First-principles data

## Si(100)-(2×1), with one H on each dimer atom versus amorphous SiO2 with 4.1 OH per nm², initial uptake of (cyclopentadienyl)tris(dimethylamido)hafnium with no inhibitor, precursor at 10 Pa
transition-state theory on rev-vdW-DF2//r²SCAN+rVV10 (no better than guessing on published processes) results
remark: this method missed its lab check on sticking probabilities; first steps on ideal surfaces, not a film's selectivity; one patch of a glass that a learned potential made; the slab has a lower form; this approach missed its lab check on selectivity
log₁₀[r_uptake(H-terminated Si)/r_uptake(SiO2)] at 150 °C: -6.6
log₁₀[r_uptake(H-terminated Si)/r_uptake(SiO2)] at 250 °C: -6.6
log₁₀[r_uptake(H-terminated Si)/r_uptake(SiO2)] at 350 °C: -6.5